{"formula": "pyrite-type RhTe2", "xc": "r2SCAN+rVV10", "net magnetic moment [μB/atom]": 0.00}
{"formula": "Nb3W2S10", "sg": "P-3m1, trigonal", "xc": "r2SCAN meta-GGA", "net magnetic moment [μB/atom]": 0.00}
{"formula": "Co2Be9B", "sg": "R3m, rhombohedral", "xc": "r2SCAN meta-GGA", "net magnetic moment [μB/atom]": 0.00}
{"formula": "Fe5Co5Al6Si4", "sg": "P4/m", "xc": "r2SCAN meta-GGA", "net magnetic moment [μB/atom]": 0.01}
{"formula": "Tb5Fe12As7", "sg": "P4/mmm, tetragonal", "xc": "r2SCAN meta-GGA", "remark": "4f moments left out; the magnetic order is undecided", "net magnetic moment [μB/atom]": 1.33}
{"formula": "Bi2Sb2Te3", "sg": "R-3m, rhombohedral", "xc": "r2SCAN+D4", "net magnetic moment [μB/atom]": 0.00}
{"formula": "BaZn(BO3)F", "sg": "P-6, hexagonal", "xc": "r2SCAN meta-GGA", "net magnetic moment [μB/atom]": 0.00}
{"formula": "NaScTi2O6", "sg": "Pmc2_1, orthorhombic", "xc": "PBE0", "net magnetic moment [μB/atom]": 0.00}
{"formula": "RbCu2I2Br", "sg": "Imm2, orthorhombic", "xc": "r2SCAN+rVV10", "net magnetic moment [μB/atom]": 0.00}
{"formula": "ZrMo6O20", "sg": "C2, monoclinic", "xc": "rev-vdW-DF2", "net magnetic moment [μB/atom]": 0.00}
{"formula": "Tb2ScSe3", "sg": "P-3m1, trigonal", "xc": "r2SCAN meta-GGA", "remark": "4f moments left out", "net magnetic moment [μB/atom]": 0.00}
{"formula": "KMnVO4", "sg": "R-3, rhombohedral", "xc": "r2SCAN+U", "net magnetic moment [μB/atom]": 0.00}
{"formula": "Ca2HfN2", "sg": "R-3m", "xc": "r2SCAN+rVV10", "net magnetic moment [μB/atom]": 0.00}
{"formula": "Sc5Zr2TiN8", "sg": "R-3m", "xc": "r2SCAN meta-GGA", "net magnetic moment [μB/atom]": 0.00}
{"formula": "Tl3InTeSe3", "sg": "Cm, monoclinic", "xc": "r2SCAN+rVV10", "net magnetic moment [μB/atom]": 0.00}
{"formula": "SrSi2", "sg": "P4_2/mmc, tetragonal", "xc": "r2SCAN meta-GGA", "net magnetic moment [μB/atom]": 0.00}
{"formula": "HgAl2GeSb4", "sg": "I-42m, tetragonal", "xc": "r2SCAN meta-GGA", "net magnetic moment [μB/atom]": 0.00}
{"formula": "LiTaRhIn", "sg": "F-43m, cubic", "xc": "r2SCAN meta-GGA", "net magnetic moment [μB/atom]": 0.00}
{"formula": "Cu2SiO3", "sg": "Cmc2_1, orthorhombic", "xc": "r2SCAN meta-GGA", "net magnetic moment [μB/atom]": 0.00}
{"formula": "Cs2SnI6 double perovskite", "xc": "r2SCAN+rVV10", "net magnetic moment [μB/atom]": 0.00}
{"formula": "NiAgAl2", "sg": "Fm-3m, cubic", "xc": "r2SCAN meta-GGA", "net magnetic moment [μB/atom]": 0.00}
{"formula": "Ti2O3(TeO3)", "sg": "P2_1/c, monoclinic", "xc": "r2SCAN+rVV10", "net magnetic moment [μB/atom]": 0.00}
{"formula": "LiGeTe2", "sg": "P-1, triclinic", "xc": "r2SCAN meta-GGA", "net magnetic moment [μB/atom]": 0.00}
{"formula": "NaSrCl4", "sg": "I4_1/amd, tetragonal", "xc": "r2SCAN meta-GGA", "net magnetic moment [μB/atom]": 0.00}